DFT results

An In atom (bonded to 6 O at 2.07 to 2.64 Å) in In-Ga-Zn oxide (amorphous, 2:1:2 metal atomic ratio) (defect-free quenched configuration #4) was studied in LAK on r2SCAN geometries (remark: such values missed their lab check, which had only other elements; a learned potential made the glass), where its ¹¹⁵In quadrupole coupling C_Q (eQV_zz/h) equals 153 MHz.

Within LAK on r2SCAN geometries, an In atom (bonded to 5 O and 1 H; to 6 O without the defect; 2.28 Å from the defect) at an O vacancy holding two H (charge +2; as one H on metal and a hydroxyl; the missing O was bonded to 3 In and 1 Zn; nearest metals Zn at 1.9 Å, In at 2.0 Å, In at 2.3 Å, In at 2.9 Å and Zn at 3.7 Å) in In-Ga-Zn oxide (amorphous, 1:1:2 metal atomic ratio) (remark: such values missed their lab check, which had only other elements; a learned potential made the glass) is found to have a ¹¹⁵In quadrupole coupling C_Q (eQV_zz/h) of -277 MHz.

An In atom (bonded to 5 O; 3.27 Å from the defect) at an O vacancy (charge +2; the missing O was bonded to 2 In and 1 Ga; nearest metals In at 2.4 Å, In at 2.5 Å, Ga at 2.9 Å, Ga at 3.0 Å and Zn at 3.1 Å) in InGaZnO<sub>4</sub> in a low-density amorphous state at 5.53 g/cm³ was studied in DFT (r2SCAN) (remark: such values missed their lab check, which had only other elements; a learned potential made the glass), where its ¹¹⁵In quadrupole coupling C_Q (eQV_zz/h) equals -78 MHz and its EFG tensor asymmetry equals 0.20.

Within HSE06 on r2SCAN geometries, an In atom (bonded to 7 O; 3.23 Å from the defect) at interstitial H (charge +1; as a hydroxyl; nearest metals Ga at 2.3 Å, Ga at 2.3 Å, Ga at 2.5 Å, Ga at 2.9 Å and In at 3.2 Å) in a-InGaO (In:Ga = 1:1) (remark: such values missed their lab check, which had only other elements; a learned potential made the glass) is found to have a ¹¹⁵In quadrupole coupling C_Q (eQV_zz/h) of -241 MHz.

Within HSE06 on r2SCAN geometries, an In atom (neighbours O at 2.07, 2.09, 2.12, 2.15, 2.33 and 2.39 Å; nearest metal In at 3.33 Å; 2.85 Å from the defect) at interstitial H (charge +1; as a hydroxyl; nearest metals In at 2.6 Å, In at 2.8 Å, In at 2.8 Å, In at 3.0 Å and Ga at 3.1 Å) in In-Ga-Zn oxide (amorphous, 2:1:1 metal atomic ratio) (remark: such values missed their lab check, which had only other elements; a learned potential made the glass) is found to have a ¹¹⁵In quadrupole coupling C_Q (eQV_zz/h) of 306 MHz and an EFG tensor asymmetry of 0.12.

Within DFT (r2SCAN), an In atom (bonded to 5 O; 2.69 Å from the defect) at interstitial H (charge +1; as a hydroxyl; nearest metals Ga at 2.4 Å, In at 2.7 Å, In at 2.7 Å, Ga at 3.0 Å and Zn at 3.3 Å) in In-Ga-Zn oxide (amorphous, 1:3:2 metal atomic ratio) (remark: such values missed their lab check, which had only other elements; a learned potential made the glass) is found to have a ¹¹⁵In quadrupole coupling C_Q (eQV_zz/h) of 157 MHz and an EFG tensor asymmetry of 0.71.

An In atom (bonded to 4 O; to 5 O without the defect; 2.77 Å from the defect) at interstitial H (charge -1; as H on metal; nearest metals In at 1.8 Å, In at 2.2 Å, Ga at 2.6 Å, In at 2.8 Å and In at 3.4 Å) in In-Ga-Zn oxide (amorphous, 3:1:1 metal atomic ratio) was studied in HSE06 on r2SCAN geometries (remark: such values missed their lab check, which had only other elements; a learned potential made the glass; usually not the lowest form at this charge; includes a lasting rearrangement of the glass), where its ¹¹⁵In quadrupole coupling C_Q (eQV_zz/h) equals 168 MHz.

Within DFT (r2SCAN), an In atom (bonded to 6 O; 3.52 Å from the defect) at interstitial H (charge -1; as H on metal; nearest metals In at 1.8 Å, In at 2.2 Å, Ga at 2.3 Å, In at 2.6 Å and Ga at 3.5 Å) in a-InGaO (In:Ga = 2:1) (remark: such values missed their lab check, which had only other elements; a learned potential made the glass; usually not the lowest form at this charge) is found to have a ¹¹⁵In quadrupole coupling C_Q (eQV_zz/h) of 129 MHz and an EFG tensor asymmetry of 0.80.

An In atom (bonded to 6 O at 2.09 to 2.32 Å) in In-Ga-Zn oxide (amorphous, 4:1:1 metal atomic ratio) (defect-free quenched configuration #2) was studied in DFT (r2SCAN) (remark: such values missed their lab check, which had only other elements; a learned potential made the glass; the sign means little, as η is near 1), where its ¹¹⁵In quadrupole coupling C_Q (eQV_zz/h) equals 261 MHz and its EFG tensor asymmetry equals 0.98.

Within DFT (r2SCAN), an In atom (bonded to 5 O at 2.08 to 2.20 Å) in In-Ga-Zn oxide (amorphous, 1:4:1 metal atomic ratio) (defect-free quenched configuration #2) (remark: such values missed their lab check, which had only other elements; a learned potential made the glass) is found to have a ¹¹⁵In quadrupole coupling C_Q (eQV_zz/h) of 91 MHz and an EFG tensor asymmetry of 0.88.

An In atom (bonded to 5 O; 3.84 Å from the defect) at an O vacancy holding one H (charge +1; as H on metal; the missing O was bonded to 3 In and 1 Zn; nearest metals Zn at 2.1 Å, In at 2.1 Å, In at 2.6 Å, In at 3.1 Å and In at 3.2 Å) in a-InZnO (In:Zn = 1:2) was studied in HSE06 on r2SCAN geometries (remark: such values missed their lab check, which had only other elements; a learned potential made the glass; the sign means little, as η is near 1), where its ¹¹⁵In quadrupole coupling C_Q (eQV_zz/h) equals -185 MHz.

An In atom (bonded to 4 O and 1 H; to 5 O without the defect; 2.06 Å from the defect) at an O vacancy holding one H (charge -1; as H on metal; the missing O was bonded to 2 In and 2 Zn; nearest metals Zn at 1.8 Å, Zn at 1.9 Å, In at 2.1 Å, In at 2.5 Å and Zn at 3.6 Å) in In-Ga-Zn oxide (amorphous, 4:2:3 metal atomic ratio) was studied in LAK on r2SCAN geometries (remark: such values missed their lab check, which had only other elements; a learned potential made the glass; it may ionize in a larger cell; metals trap two of the electrons, and in HSE06 such forms are almost never as stable as charge +1; the sign means little, as η is near 1), where its ¹¹⁵In quadrupole coupling C_Q (eQV_zz/h) equals 360 MHz.

An In atom (bonded to 6 O at 2.15 to 2.32 Å) in In-Ga-Zn oxide (amorphous, 10:1:1 metal atomic ratio) (defect-free quenched configuration #3) was studied in r2SCAN with semicore states (remark: such values missed their lab check, which had only other elements; a learned potential made the glass), where its ¹¹⁵In quadrupole coupling C_Q (eQV_zz/h) equals 89 MHz.

An In atom (bonded to 6 O at 2.10 to 2.31 Å) in In-Ga-Zn oxide (amorphous, 5:1:3 metal atomic ratio) (defect-free quenched configuration #3) was studied in r2SCAN with semicore states (remark: such values missed their lab check, which had only other elements; a learned potential made the glass), where its ¹¹⁵In quadrupole coupling C_Q (eQV_zz/h) equals -232 MHz.

An In atom (bonded to 6 O; 2.69 Å from the defect) at interstitial H (charge +1; as a hydroxyl; nearest metals In at 2.5 Å, In at 2.7 Å, In at 2.7 Å, Zn at 2.8 Å and Zn at 2.9 Å) in amorphous In-Zn oxide (In:Zn = 1:1) was studied in HSE06 on r2SCAN geometries (remark: such values missed their lab check, which had only other elements; a learned potential made the glass; includes a lasting rearrangement of the glass; the sign means little, as η is near 1), where its ¹¹⁵In quadrupole coupling C_Q (eQV_zz/h) equals 163 MHz.

Within HSE06 on r2SCAN geometries, an In atom (bonded to 4 O; to 5 O without the defect; 3.42 Å from the defect) at an O vacancy (charge 0; the missing O was bonded to 3 In; nearest metals In at 1.5 Å, In at 2.0 Å, In at 2.3 Å, In at 3.4 Å and In at 3.6 Å) in In<sub>2</sub>O<sub>3</sub> in the amorphous phase (remark: such values missed their lab check, which had only other elements; a learned potential made the glass; it may ionize in a larger cell) is found to have a ¹¹⁵In quadrupole coupling C_Q (eQV_zz/h) of 280 MHz.

Within r2SCAN with semicore states, an In atom (bonded to 6 O at 2.12 to 2.28 Å) in amorphous In-Zn oxide (In:Zn = 5:1) (defect-free, quenched sample 2) (remark: such values missed their lab check, which had only other elements; a learned potential made the glass) is found to have a ¹¹⁵In quadrupole coupling C_Q (eQV_zz/h) of 203 MHz.

An In atom (bonded to 5 O; 3.11 Å from the defect) at interstitial H (charge -1; as a hydroxyl; nearest metals Ga at 2.4 Å, In at 2.8 Å, In at 2.9 Å, In at 3.1 Å and Ga at 3.1 Å) in amorphous In-Ga-Zn oxide (In:Ga:Zn = 3:2:1) was studied in HSE06 on r2SCAN geometries (remark: such values missed their lab check, which had only other elements; a learned potential made the glass; metals trap two of the electrons, and in HSE06 such forms are almost never as stable as charge +1; includes a lasting rearrangement of the glass), where its ¹¹⁵In quadrupole coupling C_Q (eQV_zz/h) equals -152 MHz.

An In atom (bonded to 6 O at 2.10 to 2.21 Å) in In-Ga-Zn oxide (amorphous, 1:2:1 metal atomic ratio) (defect-free quenched configuration #2) was studied in LAK on r2SCAN geometries (remark: such values missed their lab check, which had only other elements; a learned potential made the glass; the sign means little, as η is near 1), where its ¹¹⁵In quadrupole coupling C_Q (eQV_zz/h) equals -81 MHz.

Within r2SCAN with semicore states, an In atom (bonded to 6 O at 2.16 to 2.23 Å) in a-InZnO (In:Zn = 1:3) (defect-free quenched configuration #2) (remark: such values missed their lab check, which had only other elements; a learned potential made the glass) is found to have a ¹¹⁵In quadrupole coupling C_Q (eQV_zz/h) of -126 MHz.

Within LAK on r2SCAN geometries, an In atom (bonded to 6 O; 3.01 Å from the defect) at interstitial H (charge +1; as a hydroxyl; nearest metals Zn at 2.3 Å, In at 2.4 Å, In at 2.5 Å, Zn at 2.6 Å and In at 3.0 Å) in In-Ga-Zn oxide (amorphous, 5:1:6 metal atomic ratio) (remark: such values missed their lab check, which had only other elements; a learned potential made the glass; the sign means little, as η is near 1) is found to have a ¹¹⁵In quadrupole coupling C_Q (eQV_zz/h) of 200 MHz.

Within LAK on r2SCAN geometries, an In atom (bonded to 6 O; 3.44 Å from the defect) at an O vacancy holding one H (charge +1; as H on metal; the missing O was bonded to 3 In and 1 Zn; nearest metals Zn at 1.7 Å, In at 2.2 Å, In at 2.5 Å, In at 2.6 Å and In at 3.4 Å) in In-Ga-Zn oxide (amorphous, 3:1:2 metal atomic ratio) (remark: such values missed their lab check, which had only other elements; a learned potential made the glass; includes a lasting rearrangement of the glass) is found to have a ¹¹⁵In quadrupole coupling C_Q (eQV_zz/h) of 146 MHz.

An In atom (bonded to 6 O at 2.10 to 2.27 Å) in In-Ga-Zn oxide (amorphous, 2:2:1 metal atomic ratio) (defect-free quenched configuration #7) was studied in DFT (r2SCAN) (remark: such values missed their lab check, which had only other elements; a learned potential made the glass), where its ¹¹⁵In quadrupole coupling C_Q (eQV_zz/h) equals -199 MHz and its EFG tensor asymmetry equals 0.49.